First-principles data

| compound | space group | system | method | result |
|---|---|---|---|---|
| C15 TaV2 | - | - | PBEsol with spin–orbit coupling | phonon energy at 50% accumulation of the 77 K electrical resistivity 17 meV |
| Mg2(BO3)F | Pnma, orthorhombic | - | r2SCAN | rms displacement of Mg along one axis at 0 K 5.0 pm; rms displacement of Mg along one axis at 300 K 7.5 pm |
| iridarsenite (IrAs2) | P21/c | at 300 K | r2SCAN | phonon frequency below which 50% of the heat is carried for a grain size of 100 nm 98 cm-1; phonon frequency below which 90% of the heat is carried for a grain size of 100 nm 173 cm-1 |
| InS | P63/mmc | at 300 K | r2SCAN+rVV10 | κL ∥ a (within one 100 nm grain) 7.8 W/mK; intragrain lattice thermal conductivity along b for a grain size of 100 nm 7.8 W/mK; c-axis κph within one 100 nm crystallite 1.0 W/mK |